Simulation summary

r2SCAN meta-GGA gives tetragonal Cu-Co compound Cu$_8$Co (I4/mmm) (on the lattice of Cu8Al) (remark: without LO-TO splitting) a top zone-centre optical mode of 230 1/cm.
MACE-MPA-0 (machine-learned potential) predicts that CuInSiO4 (Imma) has a volume per atom of 11.6 A^3/atom.
LAK gives monoclinic osmium ruthenium selenide OsRuSe$_4$ (P2$_1$/c) (remark: doubtful: it includes the strain energy of another functional's geometry) a formation energy of -0.32 eV per atom.
HSE06 hybrid DFT gives triclinic copper tin fluoride CuSnF$_6$ (P$\bar{1}$) (-1.5% uniaxial strain along [010]) a longest Cu–neighbour distance in the first coordination sphere of 1.939 Å and an average strain perpendicular to the loading direction of 0.072 %.
LAK predicts that trigonal GeSi$_{10}$C (P3m1) (-3% biaxial strain in the (0001) plane) has a ΔE vs. the undeformed cell of 26.23 meV atom⁻¹ and a half-trace of the in-plane stress tensor (compression negative) of -7.665 GPa.
HSE06 hybrid DFT gives trigonal YTlGeCl$_6$ (P312) a theoretical direct band gap of 4.827 eV and a harmonic average of the effective mass of holes over crystal directions of 2.203 m0.
WC gives Cs2SeF2Cl4 (I4/mmm) a volume per atom of 28.3 A^3/atom.
r2SCAN meta-GGA predicts that trigonal Pt-Cu-Ag compound PtCu$_3$Ag$_2$ (P$\bar{3}$m1) has a theoretical density of 11.74 g/cm³, a mean NN distance of 2.674 Å, a lattice parameter a of 2.749 Å, a length of lattice vector c of 12.99 Å and an average Pt-site bond length (12 nearest neighbors) of 2.695 Å.